formula, system, method, result
gaseous SF3Cl⁺, "doublet, in loosely held pieces, cation of: chlorotrifluorosulfur", ωB97X-D3(BJ), Hirshfeld charge of the sulfur atom 0.73 e; Hirshfeld charge per F atom 0.05 e; Hirshfeld charge of the chlorine atom 0.13 e; Hirshfeld spin density on S 0.00; Hirshfeld spin on each F 0.00; Hirshfeld spin density on Cl 1.00
gaseous SOI2⁺, "doublet, rearranged, cation of: diiodooxosulfur", ωB97X-D3(BJ), Hirshfeld charge of the sulfur atom 0.46 e; Hirshfeld charge of the oxygen atom -0.16 e; Hirshfeld charge per I atom 0.35 e; Hirshfeld spin density on S 0.00; Hirshfeld spin density on O -0.01; Hirshfeld spin on each I 0.51
gaseous SO2Cl⁻, "singlet, anion of: chlorodioxosulfur", ωB97X-D3(BJ), Hirshfeld charge of the sulfur atom 0.29 e; Hirshfeld charge per O atom -0.38 e; Hirshfeld charge of the chlorine atom -0.54 e
gaseous SO2F2⁻, "doublet, anion of: sulfuryl fluoride", ωB97X-D3(BJ), Hirshfeld charge of the sulfur atom 0.39 e; Hirshfeld charge per O atom -0.38 e; Hirshfeld charge per F atom -0.31 e; Hirshfeld spin density on S 0.42; Hirshfeld spin on each O 0.09; Hirshfeld spin on each F 0.20
gaseous SFBr⁺, "doublet, cation of: bromofluorosulfur", ωB97X-D3(BJ), Hirshfeld charge of the sulfur atom 0.57 e; Hirshfeld charge of the fluorine atom 0.03 e; Hirshfeld charge of the bromine atom 0.39 e; Hirshfeld spin density on S 0.62; Hirshfeld spin density on F 0.10; Hirshfeld spin density on Br 0.28
gaseous S(O)H⁺, "singlet, cation of: hydridooxosulfur", ωB97X-D3(BJ), Hirshfeld charge of the sulfur atom 0.81 e; Hirshfeld charge of the oxygen atom 0.02 e; Hirshfeld charge of the hydrogen atom 0.16 e
gaseous SOBr2⁺, "doublet, cation of: thionyl bromide", ωB97X-D3(BJ), Hirshfeld charge of the sulfur atom 0.51 e; Hirshfeld charge of the oxygen atom -0.09 e; Hirshfeld charge per Br atom 0.29 e; Hirshfeld spin density on S 0.31; Hirshfeld spin density on O 0.30; Hirshfeld spin on each Br 0.19
gaseous SO2Cl2, name: sulfuryl chloride, ωB97X-D3(BJ), Hirshfeld charge of the sulfur atom 0.50 e; Hirshfeld charge per O atom -0.26 e; Hirshfeld charge per Cl atom 0.01 e